We ran DFT (r2SCAN) on ThHfN2Te [No. 11] and found that its cell volume per atom is 21 A^3/atom.
When Li4FeSbTe2O12 [No. 1] is calculated with r2SCAN+U, the cell volume per atom is 10 A^3/atom.
We ran DFT (r2SCAN) on LaZr [No. 57] and found that its cell volume per atom is 31 A^3/atom.
When MoNi4Ru [C2/m] is calculated with DFT (r2SCAN), the cell volume per atom is 12 A^3/atom.
When ordered Cs1.5K0.5CuAs [No. 6] is calculated with r2SCAN+rVV10, the cell volume per atom is 32 A^3/atom.
When La5Ni2Te [No. 140] is calculated with DFT (r2SCAN), the cell volume per atom is 28 A^3/atom.
We ran DFT (r2SCAN) on Nb3Cu2 [No. 139] and found that its cell volume per atom is 16 A^3/atom.
When Pd9Al2Sb [P4/mmm] is calculated with DFT (r2SCAN), the cell volume per atom is 15 A^3/atom.
We ran DFT (r2SCAN) on CePrSbO2 [No. 107] and found that its cell volume per atom is 21 A^3/atom.
We ran r2SCAN+rVV10 on ordered ZrSeBr0.5Cl0.5 [No. 25] and found that its cell volume per atom is 25 A^3/atom.
We ran r2SCAN+rVV10 on Ba3Ce2ThBi6 [C2/m] and found that its cell volume per atom is 39 A^3/atom.
When KMnInBr4 [No. 11] is calculated with r2SCAN+U+rVV10, the cell volume per atom is 33 A^3/atom.
When C18H18N2O [No. 2] is calculated with r2SCAN+rVV10, the cell volume per atom is 9 A^3/atom.
We ran DFT (r2SCAN) on YMgPd4Zn2 [No. 166] and found that its cell volume per atom is 16 A^3/atom.
We ran r2SCAN+rVV10 on CsTaS3 [No. 62] and found that its cell volume per atom is 29 A^3/atom.
We ran DFT (r2SCAN) on Ti4Ir7Sn6 [Im-3m] and found that its cell volume per atom is 18 A^3/atom.